Calculated properties

Formula & Case & Theory & Remark & Result \\
\hline
Al in place of Ge at the interface of NiGe(212) on Ge(001) & 1.55×10¹⁴ per cm² & r2SCAN & the contact is strongly strained; an idealized interface; this method failed its lab check & E(Ge site, bulk NiGe) − E(main interface site) 0.19 eV \\
C in place of Si at the interface of C54-TiSi2(311) on Si(111) & 1.3×10¹⁴ per cm² & r2SCAN & another sort of site lies lower; the contact is strongly strained; a lone dopant may differ; an idealized interface; this method failed its lab check & relative energy E_rel on an interior Si lattice site (main interface site taken as zero) 0.80 eV; energy change on moving the solute from the main interface site to a substitutional site in the 6th Si atomic layer 0.73 eV; energy at the substitutional site in the third Si atomic layer relative to the main interface site 0.29 eV; energy at the substitutional site in the second Si atomic layer relative to the main interface site 0.00 eV; energy with respect to the main interfacial site when replacing Si in the first atomic layer of silicon 0.17 eV; E(X_Si, bulk C54-TiSi2) − E(main interface site) 2.02 eV \\
C49-TiSi2(021)/Si(110) interface with Sc substituted for Ti & 1.19×10¹⁴ cm⁻² & HSE06 & the contact is strongly strained; an idealized interface; the same calculation in r2SCAN failed its lab check & relative energy of the substitutional impurity on the Ti site in the third atomic layer of C49-TiSi2, referenced to the main interface site 0.00 eV; segregation-profile energy at the Ti site in the bulk-like region of C49-TiSi2, zero at the main interface site 0.88 eV \\
substitutional B at the SiO2/Si(111) interface, Si site, graded interface model & 1.95×10¹⁴ cm⁻² & r2SCAN & a nearly equal site gives another shift; energies inside the insulator are largely the cost of charging the slab; an idealized interface; this method failed its lab check & relative energy E_rel on an interior Si lattice site (main interface site taken as zero) 0.12 eV; energy change on moving the solute from the main interface site to a substitutional site in the 6th Si atomic layer 0.09 eV; energy at the substitutional site in the third Si atomic layer relative to the main interface site 0.00 eV; energy with respect to the main interfacial site when replacing Si in the first atomic layer of silicon 0.53 eV; energy at the substitutional site in the second Si atomic layer relative to the main interface site 0.10 eV; E(Si site, bulk SiO2) − E(main interface site) 2.64 eV \\
NiSi(001)/Si(001) interface with Ge substituted for Si & 1.12×10¹⁴ cm⁻² & r2SCAN & the contact is strongly strained; an idealized interface; this method failed its lab check & relative energy E_rel on an interior Si lattice site (main interface site taken as zero) 0.06 eV; relative energy (Si site in the 7th atomic layer of Si vs. main interface site) 0.05 eV; energy at the substitutional site in the third Si atomic layer relative to the main interface site 0.02 eV; energy at the substitutional site in the second Si atomic layer relative to the main interface site 0.00 eV; energy with respect to the main interfacial site when replacing Si in the first atomic layer of silicon 0.00 eV; E(Si site, bulk NiSi) − E(main interface site) 0.49 eV \\
Cd in place of Al or Ga at the interface of Al0.25Ga0.75As on GaAs(001) & 1.56×10¹⁴ per cm² & r2SCAN & - & E(Ga site, bulk GaAs) − E(main interface site) -0.01 eV; energy change on moving the impurity from the main interface site to the Ga site in the 7th atomic layer of GaAs -0.01 eV; energy of the impurity replacing Ga in the third atomic layer of GaAs with respect to the main interface site 0.00 eV; relative energy when substituting for Ga in the first GaAs atomic layer (main interface site = 0) 0.00 eV; substitutional impurity energy on the aluminum site in the second atomic plane of Al0.25Ga0.75As, referenced to the principal interface site 0.01 eV; substitutional impurity energy on the gallium site in the second atomic plane of Al0.25Ga0.75As, referenced to the principal interface site 0.00 eV \\
Te in place of As at the interface of Al0.5Ga0.5As on GaAs(001) & 1.56×10¹⁴ per cm² & r2SCAN & - & E(As site, bulk GaAs) − E(main interface site) -0.01 eV; energy change on moving the impurity from the main interface site to the As site in the 7th atomic layer of GaAs -0.01 eV; energy of the impurity replacing As in the third atomic layer of GaAs with respect to the main interface site 0.00 eV; relative energy when substituting for As in the first GaAs atomic layer (main interface site = 0) 0.01 eV; substitutional impurity energy on the arsenic site in the second atomic plane of Al0.5Ga0.5As, referenced to the principal interface site 0.03 eV; E(As site, bulk Al0.5Ga0.5As) − E(main interface site) 0.00 eV \\
Se substituting for N at the Pd(001)/GaN(0001) interface & 1.42×10¹⁴ cm⁻² & r2SCAN & a lone dopant may differ; an idealized interface; this method failed its lab check on Si and Ge & E(N site, bulk GaN) − E(main interface site) 2.40 eV; ΔE (replacing N in GaN atomic layer 6, with respect to the main interface site) 1.81 eV; energy to move the impurity from the main interface site to the N site in the fourth atomic layer of GaN 1.34 eV; substitutional impurity energy on the nitrogen site in the second atomic plane of GaN, referenced to the principal interface site 0.00 eV \\